First-principles data

Calculations on Sr2ZnGe3 (No. 194) with r²SCAN yield a solar absorptance of an opaque sample of 54 %, a daylight transmission at 10 nm thickness of 22 %, a hyperbolic window width of 0.00 eV and a mean interband ε″ (800–2500 nm) of 8.7.

Calculations on CuAsBr (No. 166) with r²SCAN+rVV10 yield a solar absorptance of an opaque sample of 71 %, a daylight transmission at 10 nm thickness of 56 %, a hyperbolic window width of 0.00 eV and a mean interband ε″ (800–2500 nm) of 5.1.

With r²SCAN+rVV10, we obtain for CeAuSb (No. 194) a solar absorptance of an opaque sample of 50 %, a daylight transmission at 10 nm thickness of 21 %, a hyperbolic window width of 0.00 eV and a mean interband ε″ (800–2500 nm) of 16.

With r²SCAN+rVV10, we obtain for ordered HgSe0.5S0.5 (No. 115) a solar absorptance of an opaque sample of 71 %, a daylight transmission at 10 nm thickness of 52 %, a hyperbolic window width of 0.00 eV and a mean interband ε″ (800–2500 nm) of 4.0.

With r²SCAN+rVV10, we obtain for Cs3Sn2I9 (No. 164) a solar absorptance of an opaque sample of 82 %, a daylight transmission at 10 nm thickness of 88 %, a hyperbolic window width of 0.21 eV and a mean interband ε″ (800–2500 nm) of 3.9.

With r²SCAN, we obtain for Mn2CoAl (No. 216) a solar absorptance of an opaque sample of 47 %, a daylight transmission at 10 nm thickness of 18 % and a mean interband ε″ (800–2500 nm) of 19.

Calculations on BiCuS (Pnma) with r²SCAN yield a solar absorptance of an opaque sample of 57 %, a daylight transmission at 10 nm thickness of 28 %, a hyperbolic window width of 0.00 eV and a mean interband ε″ (800–2500 nm) of 8.6.

Calculations on MgAgP (No. 194) with r²SCAN yield a solar absorptance of an opaque sample of 56 %, a daylight transmission at 10 nm thickness of 22 %, a hyperbolic window width of 0.00 eV and a mean interband ε″ (800–2500 nm) of 7.0.

Calculations on Sr2Ca2Ni3C5 (No. 12) with r²SCAN yield a solar absorptance of an opaque sample of 63 %, a daylight transmission at 10 nm thickness of 45 %, a hyperbolic window width of 0.00 eV and a mean interband ε″ (800–2500 nm) of 13.

Calculations on NaEuB12 (No. 225) with r²SCAN yield a solar absorptance of an opaque sample of 69 %, a daylight transmission at 10 nm thickness of 77 % and a mean interband ε″ (800–2500 nm) of 15.

Calculations on CaInBi (No. 63) with r²SCAN+rVV10 yield a solar absorptance of an opaque sample of 55 %, a daylight transmission at 10 nm thickness of 18 %, a hyperbolic window width of 0.00 eV and a mean interband ε″ (800–2500 nm) of 5.1.

With r²SCAN, we obtain for Pb2OsO6 (No. 14) a solar absorptance of an opaque sample of 58 %, a daylight transmission at 10 nm thickness of 58 %, a hyperbolic window width of 0.00 eV and a mean interband ε″ (800–2500 nm) of 22.

Calculations on ordered SnTe0.2Se0.8 (No. 12) with r²SCAN+rVV10 yield a solar absorptance of an opaque sample of 38 %, a daylight transmission at 10 nm thickness of 9 %, a hyperbolic window width of 0.00 eV and a mean interband ε″ (800–2500 nm) of 25.

Calculations on LaAuAs (No. 194) with r²SCAN yield a solar absorptance of an opaque sample of 53 %, a daylight transmission at 10 nm thickness of 31 %, a hyperbolic window width of 0.00 eV and a mean interband ε″ (800–2500 nm) of 18.

With r²SCAN, we obtain for Ca2YSnN (P4/mmm) a solar absorptance of an opaque sample of 63 %, a daylight transmission at 10 nm thickness of 39 %, a hyperbolic window width of 0.00 eV and a mean interband ε″ (800–2500 nm) of 9.3.

Calculations on Nb2NiSeS4 (No. 63) with r²SCAN+rVV10 yield a solar absorptance of an opaque sample of 61 %, a daylight transmission at 10 nm thickness of 38 %, a hyperbolic window width of 0.05 eV and a mean interband ε″ (800–2500 nm) of 9.1.

With r²SCAN+rVV10, we obtain for SrSn3Sb4 (No. 62) a solar absorptance of an opaque sample of 51 %, a daylight transmission at 10 nm thickness of 16 %, a hyperbolic window width of 0.00 eV and a mean interband ε″ (800–2500 nm) of 7.1.

Calculations on TlAgZrTeSeS (No. 11) with r²SCAN+rVV10 yield a solar absorptance of an opaque sample of 64 %, a daylight transmission at 10 nm thickness of 32 %, a hyperbolic window width of 0.00 eV and a mean interband ε″ (800–2500 nm) of 1.3.

Calculations on BaSr2SiO (No. 123) with r²SCAN+rVV10 yield a solar absorptance of an opaque sample of 64 %, a daylight transmission at 10 nm thickness of 40 %, a hyperbolic window width of 0.00 eV and a mean interband ε″ (800–2500 nm) of 8.8.

With r²SCAN, we obtain for CaAs2 (No. 62) a solar absorptance of an opaque sample of 61 %, a daylight transmission at 10 nm thickness of 34 %, a hyperbolic window width of 0.00 eV and a mean interband ε″ (800–2500 nm) of 7.3.

With r²SCAN+rVV10, we obtain for La6Sb3As2P (C2/m) a solar absorptance of an opaque sample of 63 %, a daylight transmission at 10 nm thickness of 46 %, a hyperbolic window width of 0.00 eV and a mean interband ε″ (800–2500 nm) of 11.

Calculations on La4Ge3 (No. 220) with r²SCAN yield a solar absorptance of an opaque sample of 52 %, a daylight transmission at 10 nm thickness of 28 % and a mean interband ε″ (800–2500 nm) of 25.

Calculations on TiPdSi (No. 62) with r²SCAN yield a solar absorptance of an opaque sample of 43 %, a daylight transmission at 10 nm thickness of 22 %, a hyperbolic window width of 0.00 eV and a mean interband ε″ (800–2500 nm) of 40.

Calculations on SrAgSb (No. 189) with r²SCAN+rVV10 yield a solar absorptance of an opaque sample of 57 %, a daylight transmission at 10 nm thickness of 23 %, a hyperbolic window width of 0.00 eV and a mean interband ε″ (800–2500 nm) of 2.8.